[vdW-DF3-opt2] yttrium copper silver selenide Y2CuAgSe4 (space group Pm): calculated band gap = 1.27 eV